DFT results

initially bare TiN(100) with 11.2 O_N substitutions per nm², recoil ejection of Ti from the surface, 5.955 eV primary knock-on atom Ti, 0.88 Å deeper than the outermost atom, 5 Ti–O bonds to the slab, directed along the normal toward vacuum, 0.71 nm² cell, 0 K, one simulation by r²SCAN molecular dynamics => rise of the Ti (at 117.3 fs) 3.50 Å, rise of the Ti (at 153.79 fs) 4.02 Å, rise of the Ti (at 198.7 fs) 4.52 Å